Crystal	Symmetry	Theory	Calculated band gap [eV]
Au7Sn	Fm-3m	DFT-LDA	0.0